First-principles data

A Ga atom (bonded to 4 O; 2.47 Å from the defect) at an O vacancy holding one H (charge -1; as H on metal; the missing O was bonded to 1 In, 1 Ga and 1 Zn; nearest metals Zn at 1.8 Å, In at 2.3 Å, Ga at 2.8 Å, Zn at 3.2 Å and Ga at 3.5 Å) in amorphous In-Ga-Zn oxide (In:Ga:Zn = 1:3:2) was studied in DFT-r2SCAN (remark: not checked against measurements; a learned potential made the glass; metals trap two of the electrons, and in HSE06 such forms are almost never as stable as charge +1; includes a lasting rearrangement of the glass; without the cell's charged background, about 0.2 eV higher per unit of positive charge; with the core hole its sign may differ), where its ΔE_B(Ga 1s, initial state) with respect to the pristine-film Ga average equals 0.69 eV and its defect-induced initial-state shift in the Ga 1s binding energy of the same atom equals 0.29 eV. Within DFT-r2SCAN, a Ga atom (bonded to 5 O; 2.16 Å from the defect) at an O vacancy holding one H (charge -1; as H on metal; the missing O was bonded to 3 Ga; nearest metals Ga at 1.7 Å, Ga at 1.9 Å, Ga at 2.2 Å, Ga at 2.7 Å and Ga at 3.2 Å) in non-crystalline Ga2O3 (remark: not checked against measurements; a learned potential made the glass; metals trap two of the electrons, and in HSE06 such forms are almost never as stable as charge +1; without the cell's charged background, about 0.2 eV higher per unit of positive charge; with the core hole its sign may differ) is found to have a ΔE_B(Ga 1s, initial state) with respect to the pristine-film Ga average of -0.24 eV and a defect-induced initial-state shift in the Ga 1s binding energy of the same atom of -0.15 eV. Within DFT-r2SCAN, a Ga atom (bonded to 4 O; 3.33 Å from the defect) at interstitial H (charge +1; as a hydroxyl; nearest metals Zn at 2.5 Å, In at 2.8 Å, In at 2.8 Å, Ga at 3.0 Å and In at 3.1 Å) in a-InGaZnO4 obtained at a quenching rate of 270 K ps⁻¹ (remark: not checked against measurements; a learned potential made the glass; without the cell's charged background, about 0.2 eV higher per unit of positive charge; with the core hole its sign may differ) is found to have a ΔE_B(Ga 1s, initial state) with respect to the pristine-film Ga average of 0.12 eV and a defect-induced initial-state shift in the Ga 1s binding energy of the same atom of 0.13 eV. Within DFT-r2SCAN, a Ga atom (bonded to 4 O; 3.97 Å from the defect) at an O vacancy holding two H (charge +2; as one H on metal and a hydroxyl; the missing O was bonded to 1 In, 1 Ga and 1 Zn; nearest metals Ga at 1.8 Å, Zn at 2.1 Å, In at 2.1 Å, Ga at 3.0 Å and Zn at 3.6 Å) in amorphous In-Ga-Zn oxide (In:Ga:Zn = 2:1:1) (remark: not checked against measurements; a learned potential made the glass; includes a lasting rearrangement of the glass; without the cell's charged background, about 0.2 eV higher per unit of positive charge; with the core hole its sign may differ) is found to have a ΔE_B(Ga 1s, initial state) with respect to the pristine-film Ga average of 0.28 eV and a defect-induced initial-state shift in the Ga 1s binding energy of the same atom of 0.06 eV. Within DFT-r2SCAN, a Ga atom (bonded to 4 O; 3.94 Å from the defect) at an O vacancy holding one H (charge +1; as H on metal; the missing O was bonded to 1 In and 2 Ga; nearest metals Ga at 1.8 Å, In at 2.3 Å, Ga at 2.7 Å, In at 3.6 Å and In at 3.6 Å) in amorphous In-Ga-Zn oxide (In:Ga:Zn = 4:1:1) (remark: not checked against measurements; a learned potential made the glass; without the cell's charged background, about 0.2 eV higher per unit of positive charge; with the core hole its sign may differ) is found to have a ΔE_B(Ga 1s, initial state) with respect to the pristine-film Ga average of 0.03 eV and a defect-induced initial-state shift in the Ga 1s binding energy of the same atom of -0.04 eV. Within DFT-r2SCAN, a Ga atom (bonded to 4 O; 3.82 Å from the defect) at interstitial H (charge +1; as a hydroxyl; nearest metals Zn at 2.4 Å, Zn at 2.5 Å, Zn at 2.5 Å, Zn at 2.6 Å and Ga at 2.8 Å) in a-InGaZnO (In:Ga:Zn = 1:3:6) (remark: not checked against measurements; a learned potential made the glass; without the cell's charged background, about 0.2 eV higher per unit of positive charge; with the core hole its sign may differ) is found to have a ΔE_B(Ga 1s, initial state) with respect to the pristine-film Ga average of 0.00 eV and a defect-induced initial-state shift in the Ga 1s binding energy of the same atom of 0.03 eV. Within DFT-r2SCAN, a Ga atom (bonded to 4 O; 2.99 Å from the defect) at interstitial H (charge +1; as a hydroxyl; nearest metals Ga at 2.4 Å, Ga at 2.4 Å, Zn at 2.4 Å, Ga at 2.7 Å and Zn at 2.9 Å) in a-InGaZnO (In:Ga:Zn = 1:2:1) (remark: not checked against measurements; a learned potential made the glass; without the cell's charged background, about 0.2 eV higher per unit of positive charge; with the core hole its sign may differ) is found to have a ΔE_B(Ga 1s, initial state) with respect to the pristine-film Ga average of 0.13 eV and a defect-induced initial-state shift in the Ga 1s binding energy of the same atom of 0.04 eV. A Ga atom (bonded to 4 O; 3.77 Å from the defect) at an O vacancy holding one H (charge -1; as H on metal; the missing O was bonded to 2 Ga and 2 Zn; nearest metals Ga at 1.4 Å, Ga at 1.7 Å, Ga at 2.1 Å, Ga at 3.0 Å and Ga at 3.6 Å) in gallium zinc oxide (amorphous, 5 Ga per 1 Zn) was studied in DFT-r2SCAN (remark: not checked against measurements; a learned potential made the glass; metals trap two of the electrons, and in HSE06 such forms are almost never as stable as charge +1; without the cell's charged background, about 0.2 eV higher per unit of positive charge; with the core hole its sign may differ), where its ΔE_B(Ga 1s, initial state) with respect to the pristine-film Ga average equals -0.24 eV and its defect-induced initial-state shift in the Ga 1s binding energy of the same atom equals 0.14 eV. A Ga atom (with a share of the trapped electrons; neighbours O at 1.86, 1.88 and 1.90 Å; nearest metal Ga at 2.52 Å; 1.61 Å from the defect) at an O vacancy (charge 0; the missing O was bonded to 3 Ga; nearest metals Ga at 1.6 Å, Ga at 1.7 Å, Ga at 2.4 Å, Ga at 2.8 Å and Ga at 3.2 Å) in amorphous In-Ga-Zn oxide (In:Ga:Zn = 1:4:1) was studied in DFT-r2SCAN (remark: not checked against measurements; a learned potential made the glass; with the core hole its sign may differ), where its ΔE_B(Ga 1s, initial state) with respect to the pristine-film Ga average equals 0.31 eV and its defect-induced initial-state shift in the Ga 1s binding energy of the same atom equals 0.15 eV. A Ga atom (bonded to 5 O; 3.50 Å from the defect) (the higher in shift of 2 such) at an O vacancy (charge 0; the missing O was bonded to 1 In and 2 Ga; nearest metals Ga at 1.5 Å, Ga at 1.5 Å, In at 2.3 Å, Ga at 2.7 Å and Ga at 3.5 Å) in a-InGaZnO (In:Ga:Zn = 2:3:1) was studied in DFT-r2SCAN (remark: not checked against measurements; a learned potential made the glass; with the core hole its sign may differ), where its ΔE_B(Ga 1s, initial state) with respect to the pristine-film Ga average equals 0.05 eV and its defect-induced initial-state shift in the Ga 1s binding energy of the same atom equals -0.07 eV. Within DFT-r2SCAN, a Ga atom (bonded to 4 O; to 5 O without the defect; 3.48 Å from the defect) at an O vacancy (charge +2; the missing O was bonded to 1 In and 2 Ga; nearest metals Ga at 1.8 Å, Ga at 2.2 Å, In at 2.7 Å, Ga at 3.5 Å and Ga at 3.5 Å) in amorphous In-Ga oxide (In:Ga = 1:2) (remark: not checked against measurements; a learned potential made the glass; includes a lasting rearrangement of the glass; without the cell's charged background, about 0.2 eV higher per unit of positive charge; with the core hole its sign may differ) is found to have a ΔE_B(Ga 1s, initial state) with respect to the pristine-film Ga average of 0.04 eV and a defect-induced initial-state shift in the Ga 1s binding energy of the same atom of 0.22 eV. Within DFT-r2SCAN, a Ga atom (bonded to 6 O; 3.61 Å from the defect) at an O vacancy (charge +2; the missing O was bonded to 1 In, 1 Ga and 2 Zn; nearest metals Zn at 2.4 Å, In at 2.4 Å, Zn at 2.6 Å, Ga at 2.8 Å and Ga at 3.6 Å) in a-InGaZnO (In:Ga:Zn = 1:1:2) (remark: not checked against measurements; a learned potential made the glass; includes a lasting rearrangement of the glass; without the cell's charged background, about 0.2 eV higher per unit of positive charge; with the core hole its sign may differ) is found to have a ΔE_B(Ga 1s, initial state) with respect to the pristine-film Ga average of -0.30 eV and a defect-induced initial-state shift in the Ga 1s binding energy of the same atom of 0.45 eV. A Ga atom (bonded to 4 O; 3.52 Å from the defect) at an O vacancy holding one H (charge +1; as H on metal; the missing O was bonded to 2 In and 1 Ga; nearest metals In at 1.8 Å, In at 2.0 Å, Ga at 2.8 Å, In at 3.6 Å and Ga at 3.7 Å) in indium gallium oxide (amorphous, 1 In per 1 Ga) was studied in DFT-r2SCAN (remark: not checked against measurements; a learned potential made the glass; includes a lasting rearrangement of the glass; without the cell's charged background, about 0.2 eV higher per unit of positive charge; with the core hole its sign may differ), where its ΔE_B(Ga 1s, initial state) with respect to the pristine-film Ga average equals -0.35 eV and its defect-induced initial-state shift in the Ga 1s binding energy of the same atom equals -0.11 eV. A Ga atom (bonded to 4 O; 3.71 Å from the defect) (the higher in shift of 2 such) at interstitial H (charge -1; as H on metal; nearest metals In at 1.9 Å, In at 1.9 Å, Zn at 3.0 Å, Ga at 3.3 Å and In at 3.4 Å) in a-InGaZnO (In:Ga:Zn = 2:2:1) was studied in DFT-r2SCAN (remark: not checked against measurements; a learned potential made the glass; usually not the lowest form at this charge; without the cell's charged background, about 0.2 eV higher per unit of positive charge; with the core hole its sign may differ), where its ΔE_B(Ga 1s, initial state) with respect to the pristine-film Ga average equals 0.25 eV and its defect-induced initial-state shift in the Ga 1s binding energy of the same atom equals -0.07 eV. A Ga atom (bonded to 4 O; 3.02 Å from the defect) at interstitial H (charge -1; as a hydroxyl; nearest metals Zn at 2.5 Å, Zn at 2.7 Å, Zn at 2.8 Å, Ga at 2.9 Å and Ga at 3.0 Å) in gallium zinc oxide (amorphous, 1 Ga per 2 Zn) was studied in DFT-r2SCAN (remark: not checked against measurements; a learned potential made the glass; it may ionize in a larger cell; metals trap two of the electrons, and in HSE06 such forms are almost never as stable as charge +1; without the cell's charged background, about 0.2 eV higher per unit of positive charge; with the core hole its sign may differ), where its ΔE_B(Ga 1s, initial state) with respect to the pristine-film Ga average equals -0.39 eV and its defect-induced initial-state shift in the Ga 1s binding energy of the same atom equals 0.07 eV. A Ga atom (neighbours O at 1.93, 1.97, 1.98 and 2.00 Å; H at 1.62 Å; nearest metal Ga at 2.99 Å; 1.62 Å from the defect) at an O vacancy holding one H (charge -1; as H on metal; the missing O was bonded to 3 Ga; nearest metals Ga at 1.6 Å, In at 1.8 Å, Ga at 2.1 Å, Ga at 3.1 Å and Ga at 3.4 Å) in amorphous In-Ga oxide (In:Ga = 1:5) was studied in DFT-r2SCAN (remark: not checked against measurements; a learned potential made the glass; metals trap two of the electrons, and in HSE06 such forms are almost never as stable as charge +1; without the cell's charged background, about 0.2 eV higher per unit of positive charge; with the core hole its sign may differ), where its ΔE_B(Ga 1s, initial state) with respect to the pristine-film Ga average equals 0.37 eV and its defect-induced initial-state shift in the Ga 1s binding energy of the same atom equals 0.03 eV. A Ga atom (bonded to 5 O; 3.89 Å from the defect) at an O vacancy holding one H (charge +1; as H on metal; the missing O was bonded to 2 In and 1 Ga; nearest metals In at 2.0 Å, In at 2.1 Å, Ga at 2.8 Å, In at 3.1 Å and Ga at 3.2 Å) in indium gallium oxide (amorphous, 2 In per 1 Ga) was studied in DFT-r2SCAN (remark: not checked against measurements; a learned potential made the glass; includes a lasting rearrangement of the glass; without the cell's charged background, about 0.2 eV higher per unit of positive charge; with the core hole its sign may differ), where its ΔE_B(Ga 1s, initial state) with respect to the pristine-film Ga average equals -0.33 eV and its defect-induced initial-state shift in the Ga 1s binding energy of the same atom equals 0.02 eV. A Ga atom (bonded to 3 O and 1 H; to 4 O without the defect; 1.73 Å from the defect) at an O vacancy holding one H (charge +1; as H on metal; the missing O was bonded to 3 Ga; nearest metals Ga at 1.7 Å, Ga at 2.0 Å, Ga at 2.7 Å, Zn at 3.2 Å and Zn at 3.2 Å) in gallium zinc oxide (amorphous, 1 Ga per 1 Zn) was studied in DFT-r2SCAN (remark: not checked against measurements; a learned potential made the glass; without the cell's charged background, about 0.2 eV higher per unit of positive charge; with the core hole its sign may differ), where its ΔE_B(Ga 1s, initial state) with respect to the pristine-film Ga average equals 0.52 eV and its defect-induced initial-state shift in the Ga 1s binding energy of the same atom equals 0.48 eV. A Ga atom (bonded to 4 O; 3.99 Å from the defect) at an O vacancy (charge +2; the missing O was bonded to 1 In and 3 Zn; nearest metals Zn at 2.2 Å, Zn at 2.6 Å, In at 2.7 Å, Zn at 2.7 Å and Zn at 3.3 Å) in a-InGaZnO (In:Ga:Zn = 3:1:1) was studied in DFT-r2SCAN (remark: not checked against measurements; a learned potential made the glass; without the cell's charged background, about 0.2 eV higher per unit of positive charge; with the core hole its sign may differ), where its ΔE_B(Ga 1s, initial state) with respect to the pristine-film Ga average equals -0.03 eV and its defect-induced initial-state shift in the Ga 1s binding energy of the same atom equals -0.15 eV. A Ga atom (neighbours O at 1.83, 1.84 and 1.87 Å; H at 1.64 Å; nearest metal Ga at 3.18 Å; 1.64 Å from the defect) at an O vacancy holding one H (charge +1; as H on metal; the missing O was bonded to 2 In and 2 Ga; nearest metals Ga at 1.8 Å, Ga at 2.1 Å, In at 2.5 Å, In at 2.5 Å and Zn at 3.2 Å) in a-InGaZnO (In:Ga:Zn = 4:2:3) was studied in DFT-r2SCAN (remark: not checked against measurements; a learned potential made the glass; without the cell's charged background, about 0.2 eV higher per unit of positive charge; with the core hole its sign may differ), where its ΔE_B(Ga 1s, initial state) with respect to the pristine-film Ga average equals 0.41 eV and its defect-induced initial-state shift in the Ga 1s binding energy of the same atom equals 0.28 eV.